Computed values

bare platinum(111), reaction MoCl5 → MoCl4* + Cl* at a full inhibitor layer of ethanol (bound by EtOH → C2H5O* + ½ H2; 4.2 per nm²), less one molecule per cell,, 1.67 nm² supercell by optB88-vdW//r²SCAN+rVV10 (remark: not checked against measurements; the inhibitors move aside, over an unknown barrier) => ΔE_rxn (separated reactants → adsorbed products) -1.41 eV
O_i defect in amorphous In-Zn oxide, cation ratio In:Zn = 5:1, at a site where it rests at charge 0 as a peroxide ion, with O bonded to Zn at 1.98 Å, Zn at 2.05 Å, In at 2.22 Å, and O bonded to Zn at 2.01 Å, In at 2.42 Å, In at 2.44 Å, Fermi level at the conduction band minimum, against ½O2 by HISS (remark: a learned potential made the glass; not checked against measurements, and a related check on crystals missed; a single hole may be bound too weakly; one site in one model) => energy of formation for charge state -1 0.27 eV
sinoite (disilicon dinitride oxide), tin on the silicon site (SnSi), charge -1, spin 1/2, about C1 symmetry, nucleus: Si with 1 O at 1.62 Å and 3 N at 1.72 to 1.75 Å, 3.02 Å from the atom with the most spin by DFT-HSE06 (remark: this charge is never the stable one) => ∫(ρ↑ − ρ↓) dV over the atom's Voronoi cell 0.004 electrons, l = 0 projected spin population in the atom's PAW sphere -0.001 electrons, net p-electron spin within the atom's projector augmented-wave sphere -0.002 electrons, d-orbital spin population in the atom's PAW sphere -0.001 electrons
Σ19 [1-10](331) symmetric tilt boundary in CsCl-type NiAl by DFT-r2SCAN (remark: not checked against measurements; a lower structure may exist) => work of separation (W_sep) 2.70 J m-2